Computed values

CaF2 (Fm-3m), Cr migration by the interstitial mechanism, path: the lowest for long-range travel, charge +1
functional: r2SCAN
remark: depends on the cell's size; the supercell may bias an open shell's anisotropy; not checked against measurements
lowest principal value of the saddle's elastic dipole less the ground state's orientation average (positive if it expands the crystal): 0.3 eV
middle principal value of the saddle's elastic dipole less the ground state's orientation average (positive if it expands the crystal): 7.2 eV
highest principal value of the saddle's elastic dipole less the ground state's orientation average (positive if it expands the crystal): 14.1 eV

θ-NTa, chromium–vacancy pair moving on the tantalum sublattice, path: the lowest for long-range travel within one plane
functional: r2SCAN
remark: a doubtful electronic state; not checked against measurements
lowest principal value of the saddle's elastic dipole less the ground state's orientation average (positive if it expands the crystal): 0.6 eV
middle principal value of the saddle's elastic dipole less the ground state's orientation average (positive if it expands the crystal): 4.1 eV
highest principal value of the saddle's elastic dipole less the ground state's orientation average (positive if it expands the crystal): 17.8 eV

diamond (C), platinum interstitial migration, path: the lowest for long-range travel, charge 0
functional: r2SCAN
remark: a rival form or path lies close; this method missed its lab check
lowest principal value of the saddle's elastic dipole less the ground state's orientation average (positive if it expands the crystal): -18.2 eV
middle principal value of the saddle's elastic dipole less the ground state's orientation average (positive if it expands the crystal): -4.9 eV
highest principal value of the saddle's elastic dipole less the ground state's orientation average (positive if it expands the crystal): 33.2 eV

B1 MgO, nitrogen–vacancy pair moving on the oxygen sublattice, path: the lowest for long-range travel, charge -1
functional: r2SCAN
remark: a rival form or path lies close; not checked against measurements
lowest principal value of the saddle's elastic dipole less the ground state's orientation average (positive if it expands the crystal): 2.9 eV
middle principal value of the saddle's elastic dipole less the ground state's orientation average (positive if it expands the crystal): 3.6 eV
highest principal value of the saddle's elastic dipole less the ground state's orientation average (positive if it expands the crystal): 21.8 eV

zinc-blende GaP, arsenic interstitial migration, path: the lowest for long-range travel, charge +1
functional: r2SCAN
remark: a rival form or path lies close; not checked against measurements
lowest principal value of the saddle's elastic dipole less the ground state's orientation average (positive if it expands the crystal): -8.0 eV
middle principal value of the saddle's elastic dipole less the ground state's orientation average (positive if it expands the crystal): -2.1 eV
highest principal value of the saddle's elastic dipole less the ground state's orientation average (positive if it expands the crystal): 7.6 eV

cubic AsB, platinum interstitial migration, path: the lowest for long-range travel, charge 0
functional: PBEsol
remark: not checked against measurements
lowest principal value of the saddle's elastic dipole less the ground state's orientation average (positive if it expands the crystal): -6.5 eV
middle principal value of the saddle's elastic dipole less the ground state's orientation average (positive if it expands the crystal): 9.2 eV
highest principal value of the saddle's elastic dipole less the ground state's orientation average (positive if it expands the crystal): 11.9 eV

bcc Ta, niobium–vacancy pair moving on the tantalum sublattice, path: the lowest for long-range travel
functional: RPBE
remark: a rival form or path lies close; the same calculation in PBEsol missed its lab check
lowest principal value of the saddle's elastic dipole less the ground state's orientation average (positive if it expands the crystal): -2.9 eV
middle principal value of the saddle's elastic dipole less the ground state's orientation average (positive if it expands the crystal): 2.3 eV
highest principal value of the saddle's elastic dipole less the ground state's orientation average (positive if it expands the crystal): 3.1 eV

cubic CTa, indium–vacancy pair moving on the tantalum sublattice, path: the lowest for long-range travel
functional: RPBE
remark: a rival form or path lies close; not checked against measurements
lowest principal value of the saddle's elastic dipole less the ground state's orientation average (positive if it expands the crystal): 5.2 eV
middle principal value of the saddle's elastic dipole less the ground state's orientation average (positive if it expands the crystal): 9.0 eV
highest principal value of the saddle's elastic dipole less the ground state's orientation average (positive if it expands the crystal): 32.4 eV